At the LDA level, the barium vanadium hydride BaVH<sub>6</sub> (space group R-3) (remark: doubtful: it includes the strain energy of another functional's geometry) shows an E<sub>form</sub> of -0.10 eV/atom. According to rev-vdW-DF2, MnO4 (space group P2/m) (spins ferromagnetic) has a magnetic moment per atom of 0.20 μB per atom. According to r²SCAN, the tin nitride Sn<sub>4</sub>N (space group Cmce) has an E<sub>form</sub> of 0.45 eV/atom. According to HSE, the gallium nitride GaN (space group R3m) (using the AlN cell parameters) has a calculated bandgap energy of 3.78 eV. In the lab, unstrained GaN (phase not stated) shows a band gap of 3.4 eV (direct, approximate). At the r²SCAN level, Nb<sub>3</sub>Ru<sub>2</sub>Mo<sub>2</sub> intermetallic (space group R-3m) shows an incompressibility of 240 GPa. According to vdW-DF2, LaW2Si2C (space group P4/mmm) has an average DOS within approximately ±0.2 eV of the Fermi level of 0.461 states/eV per atom. At the GGA-PBEsol level, ordered ScLiTe<sub>1.75</sub>Se<sub>0.25</sub> (space group R3m) (remark: doubtful: the gap is so narrow that the bands may be inverted) shows an electron effective mass m* of 0.59 mₑ. According to SevenNet-l3i5 (machine-learned potential), the zinc zirconium oxide Zn<sub>2</sub>Zr<sub>3</sub>O<sub>8</sub> (space group C2/m) has a lowest optical-branch frequency at the BZ center (negative for an imaginary mode) of 65.12 1/cm. According to r²SCAN, PtMoO4 (space group P21212) has a mean atomic volume of 11.1 A^3/atom. At the rev-vdW-DF2 level, ordered SnS<sub>0.6</sub>Se<sub>1.2</sub>Te<sub>0.2</sub> (space group P3m1) shows a ρ of 5.537 g cm⁻³, a mean nearest-neighbour distance of 2.713 Å, a length of lattice vector a of 3.829 Å, a c of 30.51 Å and an average distance from the Sn site to its 6 nearest neighbors of 2.728 Å. At the r²SCAN level, Pt9AuSn2 (space group P4/mmm) (+3% biaxial strain in the (001) plane) shows a mean atomic volume of 16.4 A^3/atom. At the MACE-MPA-0 (machine-learned potential) level, Fe3CoSi4 (space group R3) shows a G<sub>VRH</sub> of 134.1 GPa, a Hill Young's modulus E<sub>H</sub> of 330.7 GPa, a C<sub>11</sub> of 379.1 GPa, a C<sub>12</sub> of 108.1 GPa, a C<sub>13</sub> of 119.8 GPa and a C<sub>33</sub> of 403.6 GPa.